LiAgGa (space group P63/mmc) by DFT (r2SCAN) -> minimum over directions of the phonon-limited resistivity ρ at 300 K (r2SCAN, with SOC correction if any) 11.54 μΩ cm
Ni3CuBe2 (space group P4/mmm) by r²SCAN+rVV10 -> width of the spectral range with hyperbolic behavior 0.00 eV, chroma √(a*² + b*²) 5, CIE L* 83, red–green coordinate a* 0.00, b* 5, minimum plasma energy over polarizations 5.56 eV
Ca3Ge2As4 (space group P21/c) by DD-r²SCANH with spin-orbit coupling -> excess of the smallest direct bandgap over the fundamental bandgap at the DD-r2SCANH level 0.10 eV
KIn2Sb2 (space group C2/m) by r²SCAN+rVV10 -> modulus of elasticity in shear 12 GPa, Young's modulus 31 GPa
Y6Al2O (space group Fm-3m) by DFT (r2SCAN) -> net magnetic moment μ 0.00 Bohr magnetons per atom
Cd3AsCl3(310) slab (space group Pnma) by r²SCAN+rVV10 -> surface energy γ 0.46 J/m^2
Ba2Ge3O8 (space group C2/m) by r²SCANh -> calculated band-gap energy 4.13 eV
Zn4SeS3 (space group Pmn21) by AMSET without the carriers' screening of phonons (r²SCAN's bands fitted to HSE06's, with spin-orbit coupling) -> p-type carrier mobility at 600 K computed with AMSET 8 cm2/V·s, peak thermoelectric power factor (PF) for holes calculated with AMSET at 600 K 9.1 μW/(cm K²), AMSET thermopower at 600 K for 10¹⁹ cm⁻³ hole doping 425 μV K⁻¹, peak p-type ZT at 600 K with an assumed lattice thermal conductivity 0.33, hole drift mobility along the second-best axis at T = 600 K from AMSET 8 cm2/V·s, inverse hole lifetime due to polar phonons in the impurity-free crystal at 600 K 196.0 per ps
CaIn2N2 (space group R-3m) by r²SCAN's bands fitted to HSE06's (with spin-orbit coupling) -> band gap used in the calculation (HSE06 with spin-orbit coupling) 1.30 eV
CrB-type ZrAl by optB86b-vdW -> cell volume per atom 19.5 A^3/atom
strontium orthosilicate (space group Imma) by hybrid DFT (HSE06) -> calculated band-gap energy 4.80 eV
Ti8ON3(11-1) slab (space group C2/m) by DFT (r2SCAN) -> surface energy γ 1.89 J/m^2
K4Ni3O6 (space group P1) by r²SCAN+U -> maximum local moment m_max 0.79 Bohr magnetons, μ0M 0.00 T, energy of the lowest non-ferromagnetic order relative to the ferromagnetic state -2 meV per magnetic atom
BiNi2O4 (space group Fd-3m) by DFT (r2SCAN) -> second-highest principal plasma energy divided by the highest 1, solar absorptance αs (flat surface) 75 %, visible light transmittance of a film 10 nm thick 67 %, −ε1/ε2 at 633 nm 0.00, optical reflectivity at a wavelength of 633 nm 21 %, reflectance difference between polarizations at 633 nm 0 points
α2-Ti3Ga by DFT (r2SCAN) -> imaginary part of the interband dielectric function averaged over 800–2500 nm 49.3, volume-normalized absorption cross-section of a small spherical particle in water, averaged over λ = 700–1350 nm 5.0 μm² per μm³, volume-normalized absorption cross-section of a small spherical particle in water, averaged over λ = 400–700 nm 13.9 μm² per μm³
SrRuSi2 (space group Cmcm) by DFT (r2SCAN) -> calculated band-gap energy 0.00 eV
Cd3CrO6 (space group P-1) by r²SCAN+rVV10 -> ρ_calc 6.12 g/cm^3, energy relative to competing phases 60 meV atom⁻¹, cohesive energy 3.99 eV per atom
chalcopyrite magnesium germanium arsenide, temperature: 300 by hybrid DFT (HSE06) -> highest principal lattice thermal conductivity at 300 K from the Peierls–Boltzmann equation with the HSE06 hybrid functional 17.16 W m-1 K-1, orientation-averaged phonon thermal conductivity at 300 K excluding phonon-isotope scattering (BTE with the HSE06 hybrid functional) 16.13 W m-1 K-1, relative contribution of four-phonon processes to the scattering of heat-carrying modes at 300 K, from the Boltzmann transport equation with HSE06 9.7 %, HSE06 BTE mean free path Λ50 at 50% thermal conductivity accumulation at 300 K 176.2 nm, lattice contribution to the a-axis thermal conductivity at 300 K (HSE06 + BTE) 15.05 W m-1 K-1, κph,b (300 K, HSE06 BTE) 15.05 W m-1 K-1
Ca3Al2GeAs (space group Imm2) by isotropic Eliashberg theory in PBEsol -> superconducting critical temperature Tc from the isotropic Eliashberg equations 3.9 K
Li2PtO2 (space group Immm) by DFT (r2SCAN) -> bulk elastic modulus 103 GPa
Y2Cu2Ge3 (space group Cmcm) by DFT (r2SCAN) -> modulus of elasticity in shear 68 GPa, Young's modulus 167 GPa
Al4V2O9 (space group P-3c1) by r²SCAN+U -> net magnetic moment μ 0.00 Bohr magnetons per atom
TiNi4P2 (space group P42/mnm) by r²SCAN, Reuss's bound at 300 K -> r2SCAN Reuss-averaged bulk modulus at 300 K 198.2 GPa
Pd5Ge (space group C2/m) by DFT (r2SCAN) -> ρ_calc 11.20 g/cm^3, energy relative to competing phases -14 meV atom⁻¹, cohesive energy 4.37 eV per atom, electronic density of states at the Fermi level N(EF) 0.48 per eV per atom